[ωB97M-V//ωB97X-D3(BJ)] gas-phase formation of Ta(NH2)3Br2 and HBr from Ta(NH2)2Br3 and NH3 by protonolysis (remark: this method missed its lab check on activation energies; the saddle lies below the separated products): activation enthalpy at 298 K (from separated reactants, singlet path) = 27.2 kJ/mol
[r2SCAN+rVV10] Mg_4 on the (101) surface of α-cristobalite SiO2 bearing 4.9 F atoms per nm², most stable structure located, not reacted with the substrate (remark: this method missed its lab check): binding energy per atom against isolated adatoms (positive if bound) = 0.38 eV, energy to detach one atom as an isolated adatom = 1.00 eV, energy per atom relative to the bulk metal = 1.30 eV, binding energy per atom against free atoms (positive if bound) = 0.51 eV, energy to split into adsorbed clusters of 2 and 2 atoms = 1.29 eV
[HSE06 ΔSCF on r2SCAN+rVV10 geometries] Y2O3(111) (bixbyite, hydroxylated, bridging OH: 3.1 nm⁻²), surface O atom (bonded to 3 Y, and to Hf of the adsorbate; 0.6 Å below the adsorbate-free surface's top heavy atom; one of 3 alike) beside reacted HfCl4 (split into Cl3Hf (on O and Y) and Cl (on Y)), at a coverage of 0.52/nm² (remark: its lab check passed, but had no case like this; other products may be lower): core-level O 1s binding energy (from the vacuum level of the adsorbate-free surface, calibrated to one measured line) = 533.55 eV, core-level O 1s binding-energy shift (relative to the substrate's own line) = 0.75 eV
[G0W0@ωB97X-D3(BJ)//ωB97X-D3(BJ)] gaseous AlF(NH2)2, name: diamidofluoroaluminium: binding energy of occupied level 1 (counted from the highest, with levels of like energy grouped) = 10.0 eV
[PBEsol] clean Si(001)-(2×1) surface, band of the antisymmetric Ge-H stretch of GeH2 bonded to two Ge (mixed with the Ge-H stretch of GeH2 bonded to Ge; one mode per cell) at the reacting site after the step Ge2H6(g) → Ge2H5* + H* (at the two atoms of one dimer (bare Ge and bare Ge)), 2.4 nm² per periodic cell (remark: not checked against measurements; the product may have lower forms; rough, from few k-points): infrared intensity (per cell, summed over both in-plane directions) = 58 km/mol
[r2SCAN] interstitial H near the interface of pseudomorphic Si on Si0.75Ge0.25(001), 4.1 Å into the Si0.75Ge0.25 from interface 1, bonded to 2 Si at charge +1, bonded to 1 Si at charge -1, Fermi level at the VBM of Si0.75Ge0.25, against H2 molecules (remark: one site in one model; not checked against measurements): formation energy (charge +1) = 1.20 eV, formation energy (charge 0) = 1.62 eV, formation energy (charge -1) = 1.82 eV
[r2SCAN + T-matrix and Boltzmann transport] β-silicon nitride, vanadium-for-Si substitution, charge state +1, free-carrier scattering neglected, defect concentration 1 × 10²⁰ cm⁻³ (remark: this method missed its lab check on dopants that give free carriers; this method makes the pure crystal's conductivity far too high): mean phonon-defect scattering rate from the mass change alone (2 THz) = 0.091 ns⁻¹, mean phonon-defect scattering rate from the mass change alone (3 THz) = 0.68 ns⁻¹, mean phonon-defect scattering rate from the mass change alone (4 THz) = 1.9 ns⁻¹, mean phonon-defect scattering rate from the mass change alone (6 THz) = 18 ns⁻¹, mean phonon-defect scattering rate from the mass change alone (8 THz) = 35 ns⁻¹, mean phonon-defect scattering rate from the mass change alone (12 THz) = 28 ns⁻¹
[PBEsol ΔSCF on HSE06 geometries] GeO2/Ge(001), O atom (bonded to 1 H at 1.00 Å and 2 Ge at 1.85 to 1.93 Å; bonded to the added H; 1.7 Å into the amorphous GeO2 from the interface) at interstitial H (charge +1; 1.7 Å into the amorphous GeO2 from the interface) in a stack (remark: atoms' shifts narrowly missed their lab check; one small model of the interface): core-level O 1s binding-energy shift (relative to the same atom without the defect) = 2.43 eV, initial-state part of the O 1s shift (relative to the same atom without the defect) = 2.13 eV, final-state (screening) part of the O 1s shift (relative to the same atom without the defect) = 0.30 eV